Calculated properties

Formula  Symmetry  Case  Theory  Result
FeNiGe  P-62m  -  r²SCAN+rVV10  DOS within ~0.4 eV of E$_F$ 0.651 states/eV per atom; spin polarisation of the electronic states near the Fermi level -49.43 %; largest local spin magnetic moment μ$_{spin}$ 2.696 μB
SiTiZr  P31m  neutral missing Zr atom (v$_\text{Zr}$), 27-atom supercell  LAK  DOS within ~0.4 eV of E$_F$ 0.721 states/eV per atom
S$_7$SeTa$_2$W$_2$  Cm  S-site Sb (Sb$_\text{S}$) (site 7 of 7), 1 of 21 replaced  r²SCAN+D3(BJ)  DOS within ~0.4 eV of E$_F$ 0.315 states/eV per atom
FeNiPt$_2$  P4/mmm  Pt-site Ru (Ru$_\text{Pt}$), 1 of 16 replaced  vdW-DF2  DOS within ~0.4 eV of E$_F$ 1.092 states/eV per atom; spin polarisation of the electronic states near the Fermi level -33.76 %; largest local spin magnetic moment μ$_{spin}$ 2.941 μB
BaIr$_2$O$_8$Sr$_3$  Amm2  -  DFT-LDA  DOS within ~0.4 eV of E$_F$ 0.466 states/eV per atom
Co6Hf2ZrSi6  C2/m  -  hybrid DFT (HSE06)  DOS within ~0.4 eV of E$_F$ 0.291 states/eV per atom
AsIn$_2$Sb  P4/nmm  As-site Si (Si$_\text{As}$), 1 of 8 replaced  r²SCAN+D3(BJ)-ATM  DOS within ~0.4 eV of E$_F$ 0.352 states/eV per atom
AuCu$_2$Zn  I4/mmm  Au-site In (In$_\text{Au}$), 1 of 8 replaced  DFT (PBEsol)  DOS within ~0.4 eV of E$_F$ 0.300 states/eV per atom
CSn$_3$Zr$_5$  P6$_3$/mcm  Sn-site Pb (Pb$_\text{Sn}$), 1 of 12 replaced  DFT (PBEsol)  DOS within ~0.4 eV of E$_F$ 0.552 states/eV per atom
La2ScRh4P3  P-4m2  As substituting for P (8-fold site), 1 in 12  HSEsol  DOS within ~0.4 eV of E$_F$ 0.357 states/eV per atom
NiPtSi$_2$  P2$_1$/m  -  LAK  DOS within ~0.4 eV of E$_F$ 0.295 states/eV per atom
C$_2$GaSbSc$_4$  P-6m2  neutral missing Sb atom (v$_\text{Sb}$), 32-atom supercell  hybrid DFT (HSE06)  DOS within ~0.4 eV of E$_F$ 0.243 states/eV per atom
Y4PtSe2S  P2/m  -  hybrid DFT (HSE06)  DOS within ~0.4 eV of E$_F$ 0.454 states/eV per atom
IrMo$_3$  Pm-3n  Ir-site Mg (Mg$_\text{Ir}$), 1 of 8 replaced  BEEF-vdW  DOS within ~0.4 eV of E$_F$ 1.064 states/eV per atom
L11 CuPt  -  -  DFT (PBEsol)  DOS within ~0.4 eV of E$_F$ 0.543 states/eV per atom
Ta2W3TiC6  P4mm  N substituting for C (next to 4 Ta and 2 W), 1 in 24  DFT (PBEsol)  DOS within ~0.4 eV of E$_F$ 0.394 states/eV per atom